DFT results

O vacancy with added N near the interface of amorphous Al2O3 on ZnO(11-20), 0.5 angstroms inside the ZnO from interface 1 | HISS (remark: one site in one model; a metastable level in HSE06; includes a wider rearrangement of the stack; the same calculation in HSE06 missed its lab check) | Fermi level position above the ZnO VBM where the stable charge state changes between +3 and +2: 2.35 eV